Calculated properties

With binary-encounter-Bethe (BEB) theory on Hartree-Fock orbitals with an ωB97M-V threshold, we obtain for gaseous B(OMe) (name: methoxoboron) (remark: this method missed its lab check) a maximum of the total ionization cross section σ_ion(E) for electron collisions of 5.93 Å².

Calculations on the Al dopant at a symmetric tilt grain boundary in bcc Mo (Σ17, boundary plane (530), rotation axis [001]) (occupying Mo lattice sites, 3.46 solutes per nm²) with r2SCAN + Landauer transport (remark: this method missed its lab check on pure metals' clean boundaries; may not be converged) yield an increase in resistance-area product over the clean boundary of 0.256 fΩ m², a Sharvin-corrected specific resistance of 1.12 fΩ m², an average reflection probability R of 57.2 % and a conductance per area from the Landauer formula of 0.5127 ×10¹⁵ S/m².

With DD-PBE0 on HSE06 geometries, we obtain for a Cu_Y center in cubic Y2O3 in Ia-3 (charge +1, spin 1/2, on the Y site with 6 O at a mean 2.28 Å, about C1 symmetry, nucleus: Cu with 4 O at 1.86 to 1.91 Å, part of the defect, 3.23 Å from the atom with the most spin) a site spin magnetisation (Voronoi-cell integration) of -0.004 electrons.

With HISS, we obtain for oxygen vacancy (V_O) in amorphous indium gallium tin oxide with In:Ga:Sn = 1:1:1 (averaged across sites, EF at the CBM, relative to half the O2 energy) (remark: a learned potential made the glass; not checked against measurements; some of its traps are shallow in r2SCAN, and may ionise in a larger cell) a formation energy in charge state 0 of 3.54 eV.

Calculations on a La_Mo center in cubic Mo3Al in Pm-3n (chemical potentials bounded by the elemental phases or spontaneous vacancy formation, competing compounds not considered) with r2SCAN (remark: not checked against measurements) yield a defect formation energy of dissolved La, Mo-rich chemical potentials, bulk La reference of 4.06 eV and a defect formation energy of dissolved La, Al-rich chemical potentials, bulk La reference of 3.72 eV.

With r2SCAN, we obtain for the (Si_Ga + Fe_Ga) complex in GaN (lowest-energy configuration for each charge state) (remark: not checked against measurements) a relaxation volume in charge state +1 with the Fermi level at the valence band maximum of -3.9 Å3, a relaxation volume in charge state +1 with the Fermi level at the conduction band minimum of 1.8 Å3, a strain derivative of the defect formation energy, dE_f/dε, for biaxial tension in the (001) plane, q = +1, EF at the VBM of 35 meV/%, a rate of change of the formation energy with uniaxial-stress tensile strain along [100], q = +1, Fermi energy at the valence band edge, lowest value over orientations of 4 meV/% and a formation energy change per unit tensile strain under [100] uniaxial stress, highest value over orientations, q = +1, EF at the valence band maximum of 16 meV/%.

With r2SCAN ΔSCF on r2SCAN+rVV10 geometries, we obtain for a C atom (bonded to H and 2 C, and to Ge of the surface) of intact adsorbed pyrrole on bare Ge(100), with buckled dimers (p(2×2)) (coverage 0.78 per nm²) an EB(C 1s) (adsorbate-free surface E_vac = 0, calibrated to one experimental line) of 289.83 eV.

With rev-vdW-DF2, we obtain for the reaction Rh(EtCp)(cod)* + O* → Rh(cyclo[CCH2CH2CHCHCH2CH2CH])(EtCp)* + OH* on Rh(211) precovered with 7.9 O per nm² (1.78 nm² cell, cod: 1,5-cyclooctadiene) (remark: this method missed its lab check on clean surfaces' barriers; the layer rearranges into a higher form than its reference, and a lower one may exist; the barrier may be too high, as the path starts above the reactants' lowest state; the surface itself rearranges) an activation energy relative to the separately adsorbed reactants of 1.71 eV.

With HISS, we obtain for the (v_N + Ga_Al) complex in AlN (spin magnetic moments of 0 and 1 μB in charge states -1 and -2, respectively, metastable in charge state -1) (remark: this method missed its lab check) a (1−/2−) level relative to the valence band maximum of 5.75 eV and a (1−/2−) level's depth below the conduction band minimum of 0.86 eV.

With HISS + one-dimensional multiphonon theory with HSE06 coupling, we obtain for a v_As center in AlAs (net magnetization 1 μB (q = +2), 0 μB (q = +1)) (remark: one charge is never the lowest (negative U); other routes probably dominate; such values missed their lab check badly, and real capture can be far faster) a σp (direct multiphonon, 300 K, q = +1) of 1e-20 cm².

Calculations on an Ag_Zr center in m-ZrO2 (net magnetization 0 μB (q = -1), 1 μB (q = -2)) with HSE06 yield a (1−/2−) level relative to the valence band maximum of 2.05 eV and a (1−/2−) level's depth below the conduction band minimum of 3.24 eV.

With r2SCAN, we obtain for an O atom (bonded to 4 In; to 3 In without the defect; 2.77 Å from the defect) at an O vacancy with one H 2.3 Å away (charge -1; as H on metal; the missing O was bonded to 3 In; the metals nearest to the vacant site are In at 1.3 Å, In at 2.0 Å, In at 2.5 Å, In at 3.7 Å and In at 3.8 Å) in amorphous In-Ga-O with In:Ga = 3:1 (remark: such values missed their lab check; a learned potential made the glass; the structure isn't a minimum in HSE06; it may ionize in a larger cell; metals trap two of the electrons, and in HSE06 such forms are almost never as stable as charge +1) a ¹⁷O C_Q of 1.59 MHz and a ηQ of 0.78.

Calculations on Sb on Te's site in zinc-blende CdTe in F-43m (in the growth that favours it most, with chemical potentials relative to the elements of 0 eV for Sb and -0.87 eV for Te) with r2SCAN+rVV10 with HSE06 band edges + a polaron self-interaction correction (remark: not checked against measurements) yield an E_form at the VBM (q = 0) of 0.95 eV.

With PBEsol on r2SCAN geometries, we obtain for Rh dissolved in cubic Au in Fm-3m (remark: the same calculation in r2SCAN missed its lab check on differences between solutes) an equilibrium activation enthalpy of vacancy-assisted diffusion, with its most stable site as the zero of energy of 2.19 eV.

With PBEsol ΔSCF on r2SCAN+rVV10 geometries, we obtain for a surface N atom (bonded to H and Si, and to Al of the adsorbate; 0.1 Å below the adsorbate-free surface's top heavy atom) beside the adsorbed product of the step N-H* + AlMe2(OiPr) → N-AlMe(OiPr)* + CH4 on (101) face of alpha-cristobalite (SiO2) bearing 4.9 NH2 groups per square nanometer (adsorption density 0.61 nm⁻²) (remark: its lab check passed, but had no case like this; one of several forms of this termination; the surface is metastable, as it has a lower form; the product may have lower forms) an EB(N 1s) (adsorbate-free surface E_vac = 0, calibrated to one experimental line) of 401.66 eV.

With G0W0@ωB97X-D3(BJ)//ωB97X-D3(BJ), we obtain for gaseous Ti(tBu)Cl3 (name: (tert-butyl)trichlorotitanium) (remark: not checked against measurements) a negative of the energy of occupied level 7 relative to vacuum, counted from the highest, degenerate levels grouped of 12.9 eV, a negative of the energy of occupied level 8 relative to vacuum, counted from the highest, degenerate levels grouped of 13.3 eV, a negative of the energy of occupied level 9 relative to vacuum, counted from the highest, degenerate levels grouped of 13.8 eV, a negative of the energy of occupied level 10 relative to vacuum, counted from the highest, degenerate levels grouped of 14.3 eV, a negative of the energy of occupied level 11 relative to vacuum, counted from the highest, degenerate levels grouped of 15.7 eV and a negative of the energy of occupied level 12 relative to vacuum, counted from the highest, degenerate levels grouped of 16.1 eV.

Calculations on the displacement of 2 H2O from [Ru(C2H8N2)(H2O)4]²⁺(aq) by C2H8N2(aq) to form [Ru(C2H8N2)2(H2O)2]²⁺(aq) (ligand, in any protonation state: ethylenediamine) with r2SCAN-D4/SMD//B3LYP-D4 with no outer waters (remark: the same calculation in ωB97M-V/SMD missed its lab check; the method's mean absolute error on like measurements is 10.1 log units) yield a log₁₀ K_bind (25 °C) of 21.7.

With r2SCAN, we obtain for a single Mo interstitial in low-density amorphous SiO2 (charge state 0, averaged over the lowest-energy site in each cell) (remark: not checked against measurements; the glass is a bond-switching model) a solution energy referenced to bulk Mo of 4.69 eV and an insertion energy relative to an isolated Mo atom of -0.92 eV.

Calculations on a slab model of the monoclinic ZrO2 (-111) surface (P21/c, free-standing, 6 cation layers) (Ga-doped in the first subsurface cation layer, 2 Ga on Zr sites and 1 oxygen vacancy per 44 Å², unpassivated) with r2SCAN+rVV10 (remark: not checked against measurements) yield a dopant-induced mean bond-vector change of cation layer 1 (layers counted from the face near the dopants) of 0.87 angstrom, a dopant-induced mean bond-vector change of cation layer 2 (layers counted from the face near the dopants) of 0.53 angstrom, a dopant-induced mean bond-vector change of cation layer 3 (layers counted from the face near the dopants) of 0.22 angstrom, a dopant-induced mean bond-vector change of cation layer 4 (layers counted from the face near the dopants) of 0.13 angstrom, a dopant-induced mean bond-vector change of cation layer 5 (layers counted from the face near the dopants) of 0.08 angstrom and a dopant-induced mean bond-vector change of cation layer 6 (layers counted from the face near the dopants) of 0.06 angstrom.

With harmonic transition-state theory on optB88-vdW//rev-vdW-DF2, we obtain for decomposition of adsorbed Al(CH3)Cl to adsorbed AlCl and adsorbed CH3 on Al/Ru-terminated RuAl(110) (remark: the same calculation in rev-vdW-DF2 missed its lab check on barriers) a log10 of the forward rate constant in s⁻¹ at 200 °C of 9.7, a log10 of the forward rate constant in s⁻¹ at 300 °C of 10.1, a log10 of the forward rate constant in s⁻¹ at 400 °C of 10.3 and a log10 kb (s⁻¹ per site, unit coverages) at 300 °C of 10.6.

Calculations on the (Mg_Ga + Hf_Ga) complex in monoclinic Ga2O3 (charge +1, spin 1/2, on the Ga site with 6 O at a mean 2.00 Å and the Ga site with 6 O at a mean 2.00 Å, about C1 symmetry, nucleus: Hf with 6 O at 1.97 to 2.18 Å, part of the defect, 4.8 Å from the atom with the most spin) with PBEsol on HSE06 geometries (remark: the isotropic part lacks core polarization) yield a Hf-177 isotropic HFCC of -0.39 MHz and a ¹⁷⁷Hf anisotropic hyperfine parameter b (A∥ = a + 2b) of 0.00 MHz.

With rev-vdW-DF2, we obtain for outward migration of atomic boron at the aluminum-terminated (110) surface of Al3Ti (1.4 B atoms/nm², from the lowest-energy site at a depth of 2.15–5 Å to the lowest-energy site within 2.15 Å below the surface) (remark: not checked against measurements) an energy barrier for the entire pathway, neglecting zero-point vibrational energy of 1.08 eV, a zero-point vibrational energy (ZPVE) correction to the barrier height of -0.01 eV and a frequency factor at 300 °C of 6.7e+12 s⁻¹.

Calculations on the formation of [In(C3H7NO2)(OH)(H2O)4]²⁺ from [In(H2O)6]³⁺ and C3H6NO2⁻ in aqueous solution with release of H2O (ligand, in any protonation state: L-alaninate) with ωB97M-V/SMD//B3LYP-D4 with no outer waters (remark: this method missed its lab check; the method's mean absolute error on like measurements is 9.3 log units) yield a log₁₀ K_bind (25 °C) of 18.1 and a standard reaction free energy ΔG° at 25 °C of -103.3 kJ/mol.

With HSE06 on r2SCAN geometries, we obtain for an O atom (bonded to 3 Ga; 3.19 Å from the defect) at interstitial H (charge +1; as a hydroxyl; nearest metals Ga at 2.4 Å, Ga at 2.4 Å, Ga at 2.4 Å, Ga at 2.5 Å and Ga at 2.9 Å) in amorphous Ga-Zn-O with Ga:Zn = 5:1 (remark: such values missed their lab check; a learned potential made the glass) a ¹⁷O C_Q of 6.20 MHz.

With HSE06, we obtain for a B_Be center in alpha-BeO (spin magnetic moments of 1 and 0 μB in charge states -2 and -3, respectively, metastable in charge state -3) (remark: it has rearranged away from the named sites; one charge is never the lowest (negative U); such values missed their lab check) an E_rel (q = -2, from the q = -3 geometry) of 2.03 eV, a HR factor, q = -2, starting at the q = -3 geometry of 30, a ħω_eff, charge state q = -2, along the -2/-3 configuration coordinate of 61 meV, an E_rel (q = -3, from the q = -2 geometry) of 1.87 eV, a HR factor, q = -3, starting at the q = -2 geometry of 26 and a ħω_eff, charge state q = -3, along the -2/-3 configuration coordinate of 64 meV.

Calculations on the (N_O + Ga_Mg) complex in MgO (lowest-energy configuration for each charge state) with HSE06 (remark: the supercell may bias an open shell's anisotropy; not checked against measurements) yield a CTL (+1/0) referenced to the valence band edge, cell volume changed hydrostatically by -1.5% of 1.573 eV, a CTL (+1/0) referenced to the valence band edge, cell volume changed hydrostatically by +1.5% of 1.584 eV, a charge transition level ε(+1/0) relative to the VBM at -2% biaxial strain in the (001) plane, most favorable defect orientation of 1.511 eV, a charge transition level ε(+1/0) relative to the VBM at +2% biaxial strain in the (001) plane, most favorable defect orientation of 1.545 eV, an ε(+1/0) − E_VBM for the lowest-energy orientation under [110] uniaxial stress at -1% strain of 1.566 eV and an ε(+1/0) − E_VBM for the lowest-energy orientation under [110] uniaxial stress at +1% strain of 1.565 eV.

Calculations on interstitial O near the Al2O3/Al0.25Ga0.75N(0001) interface (0.9 Å into the amorphous Al2O3 from interface 1, the Ga face, (0001), of Al0.25Ga0.75N against Al2O3, bonded to 3 Al at charge +1, bonded to 3 Al at charge -2) with HSE06 (remark: one site in one model; a metastable level; this method missed its lab check; includes rebonding) yield an optical (vertical) defect level for charge -1 → -2, referenced to the valence band edge of Al0.25Ga0.75N of 4.01 eV, an E_rel (q: -1 → -2, after the vertical transition) of 2.55 eV and a mass-weighted structural difference between the equilibrium geometries in charge states -1 and -2 of 7.4 amu^½ Å.

Calculations on NbCl5 adsorbed on TiN(111), with a full layer of NH in the places of the next N (coverage 1.08 per nm², intact) with vdW-DF2 (remark: not checked against measurements; an idealized termination) yield an adsorption energy (negative if bound) of -1.46 eV.

Calculations on a Pd_i center in rhombohedral LaAlO3 with DD-RSH-CAM (remark: a lower state may be missing; this method missed its lab check on levels) yield an emission FWHM at 300 K for hole capture in charge state +1 of 0.79 eV.

Calculations on the gas-phase dissociative electron attachment e⁻ + ScEt3 → ScEt2⁻ + C2H5 with r2SCAN-D4//ωB97X-D3(BJ) (remark: not checked against measurements) yield a minimum energy thermochemically required for the reaction at 0 K of 2.02 eV.

With optB88-vdW//rev-vdW-DF2, we obtain for CNH2* → CNH* + H* over the clean Al-terminated D023-ZrAl3(110) surface (remark: not checked against measurements) an energy change of the surface reaction, each species adsorbed on its own of -0.01 eV.

Calculations on the elementary step SiCl3N(CH3)2* → N(CH3)2* + SiCl3* over (Ni,Si)-terminated NiSi(010) indexed with b < a < c with r2SCAN+rVV10//rev-vdW-DF2 (remark: the same calculation in rev-vdW-DF2 missed its lab check; a lower path, on which other bonds change too, may exist; only an estimate, as no saddle converged) yield a barrier height from the adsorbed reactant to the transition state of 0.24 eV and a transition-state level on the energy profile, with the gas-phase reactant as zero of -0.53 eV.